DFT results

Within r2SCAN ΔSCF on r2SCAN+rVV10 geometries, a surface C atom (bonded to 3 H, and to C of the adsorbate; 1.8 Å above the adsorbate-free surface's top heavy atom) beside reacted acetylacetone (enol) (turned into C6H11O2 (with CH3 from the slab, on Si)) on α-cristobalite SiO2(101) surface with 4.9 Si-CH3 groups per nm² (coverage 0.61 per nm²) (remark: its lab check passed, but had no case like this; other products may be lower) is found to have a C 1s binding energy (referenced to the vacuum level of the adsorbate-free surface, calibrated to one measured line) of 289.54 eV.
Within r2SCAN+rVV10, the initially clean wurtzite ZnO(10-10) surface after adsorption of 3.0 HCl molecules per nm² (1.34 nm² cell) is found to have a number of cleaved back bonds in the supercell of 0.0.
An O atom (bonded to 2 Ga and 2 Zn at 1.87 to 2.18 Å) in non-crystalline Ga-Zn oxide of metal composition Ga:Zn = 1:2 (defect-free, quenched sample 2) was studied in HSE06 on r2SCAN geometries (remark: such values missed their lab check; a learned potential made the glass), where its ¹⁷O quadrupole coupling C_Q (eQV_zz/h) equals 3.49 MHz.
Within transition-state theory on optB88-vdW//r2SCAN+rVV10 (no better than guessing on published processes), the initial uptake of tetrakis(dimethylamido)hafnium after the inhibitor benzaldehyde (100 Pa; a layer with a one-molecule gap in each cell wherever it stays) on clean W(110) vs. a-Si3N4 bearing 4.3 NH2/nm² and 4.3 NH/nm² (precursor at 10 Pa) (remark: r2SCAN+rVV10 missed its lab check on sticking probabilities; first steps on ideal surfaces, not a film's selectivity; one patch of a glass that a learned potential made; the slab has a lower form; this approach missed its lab check on selectivity; uptake on W(110) may be too high) is found to have a log10(R_W(110)/R_Si3N4) for uptake at 150 °C of 0.3, a log10(R_W(110)/R_Si3N4) for uptake at 250 °C of 1.9 and a log10(R_W(110)/R_Si3N4) for uptake at 350 °C of 2.5.